PBEsol + Boltzmann transport with a constant mean free path run on YRhB4 (space group Pbam, No. 55), relaxed using the r2SCAN functional, c the shortest axis and b the longest (remark: not checked against measurements) finished: transverse orbital magnetoresistance Δρ/ρ (averaged over three axes, with field times mean free path at 100 T nm) = 1.4 %, transverse orbital magnetoresistance Δρ/ρ (averaged over three axes, with field times mean free path at 1000 T nm) = 56 %, longitudinal orbital magnetoresistance Δρ/ρ (averaged over three axes, with field times mean free path at 100 T nm) = 0.60 %, longitudinal orbital magnetoresistance Δρ/ρ (averaged over three axes, with field times mean free path at 1000 T nm) = 13 %
dielectric-dependent range-separated hybrid r2SCAN run on Au_Pt in free-standing monolayer 1T-PtSe2 finished: most stable charge with Fermi level in mid gap = 0.00 e, highest stable charge = 1 e, lowest stable charge = -1 e
r2SCAN+rVV10 run on Cu2O(100) with 5.6×10¹⁴ cm⁻² bridging OH (copper native oxide model), reaction MoF6 → MoF5* + F*, 1.43 nm² of surface per supercell finished: length of the new Mo-O bond in the product = 2.12 Å, length of the new F-Cu bond in the product = 2.18 Å
transition-state theory on optB88-vdW//r2SCAN+rVV10 run on Si(100)-(2×1), with one H on each dimer atom, reaction SiH3Me → SiH2Me* + H* (opening one of the surface's Si-Si bonds; SiH3Me = methylsilane), 1.18 nm² cell, gas at 10 Pa (remark: r2SCAN+rVV10 missed its lab check on sticking probabilities) finished: log10 of the net rate per site in s⁻¹, ignoring competing reactions (150 °C) = -20.3, log10 of the net rate per site in s⁻¹, ignoring competing reactions (250 °C) = -16.0, log10 of the net rate per site in s⁻¹, ignoring competing reactions (350 °C) = -13.1, log10 of the net rate per site in s⁻¹, ignoring competing reactions (450 °C) = -10.9
harmonic transition-state theory on r2SCAN+rVV10//rev-vdW-DF2 run on IrCl2* + H* → IrCl* + HCl* on Ir(111) (remark: the same calculation in rev-vdW-DF2 missed its lab check on barriers; a bond is so stretched that an adsorbate may be little more than its pieces) finished: log10 of the forward rate constant in s⁻¹ (200 °C, per site at unit coverages) = 0.9, log10 of the forward rate constant in s⁻¹ (300 °C, per site at unit coverages) = 3.1, log10 of the forward rate constant in s⁻¹ (400 °C, per site at unit coverages) = 4.6
RPBE//rev-vdW-DF2 run on CH3OH* + F* → CH3O* + HF* on W(110) (remark: a lower minimum lies just before the saddle) finished: activation barrier from the separately adsorbed reactants = 0.51 eV
r2SCAN+rVV10 run on ZrO2 (polar orthorhombic Pca2₁) doped with Sr on 6.25% of the cation sublattice and charge-balanced by vacancies on 3.12% of O sites, (001) layer biaxially strained by -2%, one Zr30Sr2O62 quasirandom cell, no configurational averaging finished: density = 6.045 g/cm³, effective polar phonon frequency = 308 cm-1
r2SCAN molecular dynamics run on pristine copper (111) surface, one impact of a neutral 25 eV O atom, incident perpendicular to a 0 K slab, targeted 0.1 Å from the uppermost Cu atom, undeflected path passing 0.10 Å from a top Cu atom and 1.36 Å from one 2.1 Å below the top, depths positive below and negative above the uppermost host atom (remark: one trajectory, not a mean) finished: kinetic energy of the slab (at 24.8 fs) = 12.05 eV, kinetic energy of the slab (at 67.4 fs) = 7.31 eV, kinetic energy of the slab (at 153.7 fs) = 4.52 eV
r2SCAN+rVV10 run on an N dangling bond (backed by two Ga and one Al) near the interface of SiO2 on the polar faces of Al0.25Ga0.75N, 0.8 Å into the Al0.25Ga0.75N from interface 2, the N face, (000-1), of Al0.25Ga0.75N against SiO2, total charge 0, reaction: N• + H2 → N-H + H (remark: one path at one site in one model; the start is hardly a minimum; the reactants have a lower arrangement; not checked against measurements) finished: forward barrier = 0.01 eV, reaction energy (final less initial state) = -0.69 eV
r2SCAN+rVV10 with PBEsol's Born charges and ε∞ run on TiO2 (anatase, 16 f.u.) with Ti partially replaced by 1 Ga and 1 P, most stable ordering identified (P1), optimized at zero stress, undistorted anatase axes labeled so that a ≤ b, single-domain state at 0 K and fixed strain (remark: this method missed its lab check; the cell is polar, so this may be a frozen ferroelectric's response) finished: permittivity between fields of ±1 MV/cm (along b) = 47.7, polarization induced by 1 MV/cm (along b, in the stiffer sense) = 4.11 μC/cm², energy density stored at 1 MV/cm (along b, in the stiffer sense) = 2.04 J/cm³, polarization induced by 1 MV/cm (along b, in the softer sense) = 4.16 μC/cm², energy density stored at 1 MV/cm (along b, in the softer sense) = 2.07 J/cm³
HSE06 ΔSCF on r2SCAN geometries run on a-InGaZnO4 model prepared by cooling at 270 K/ps, Zn atom (neighbours O at 1.89, 1.94 and 2.07 Å; H at 1.71 Å; nearest metal Ga at 2.66 Å; 1.71 Å from the defect) at interstitial H (charge -1; as H on metal; nearest metals Zn at 1.7 Å, In at 1.8 Å, Zn at 2.9 Å, Ga at 3.2 Å and In at 3.4 Å) (remark: not checked against measurements; a learned potential made the glass; usually not the lowest form at this charge; includes a lasting rearrangement of the glass; without the cell's charged background, about 0.2 eV higher per unit of positive charge) finished: core-level Zn 2p binding-energy shift (relative to its element's mean in the defect-free film) = 0.65 eV
harmonic transition-state theory on optB88-vdW//rev-vdW-DF2 run on reaction Ru(EtCp)(dmpd)* → Ru(CH3C(CH)CHC(CH2)CH3)(EtCp)* + H* on Ru(0001), dmpd: 2,4-dimethylpentadienyl (remark: the same calculation in rev-vdW-DF2 missed its lab check on barriers; an adsorbed state has a lower form, perhaps behind a barrier) finished: log10 of the forward rate constant in s⁻¹ (200 °C) = 9.0, log10 of the forward rate constant in s⁻¹ (300 °C) = 9.7, log10 of the forward rate constant in s⁻¹ (400 °C) = 10.2